First-principles data

When Rb3Fe2I8 [P1] is calculated with r2SCAN+U+rVV10, the Weiss temperature θ_W is -57 K.

When LaCo2Ge2 [P4/nmm] is calculated with r²SCAN, the avg. Bader charge (La) is 1.53 e, the avg. Bader charge (Co) is -0.30 e and the avg. Bader charge (Ge) is -0.47 e.

We ran r²SCAN on SrSc2In9 [P4/mmm] and found that its occupation n_3d per Sc atom is 2.0, its occupied Sc 3d band center relative to the Fermi level is -1.67 eV, its occupation n_5s per In atom is 1.2, its occupied In 5s band center relative to the Fermi level is -5.32 eV, its occupation n_5p per In atom is 2.1 and its occupied In 5p band center relative to the Fermi level is -3.08 eV.

We ran r²SCAN on Ba3SrSb2O9 [P-3m1] and found that its conduction-band density-of-states effective mass is 0.33 mₑ, its effective density of states in the conduction band at 300 K is 4.8e+18 cm^-3, its energy separation between the two lowest conduction bands is 3.24 eV, its hole effective mass m_p* is 2.5 mₑ, its effective hole mass for density of states calculations is 5.6 mₑ and its effective DOS N_v (T = 300 K) is 3.3e+20 cm^-3.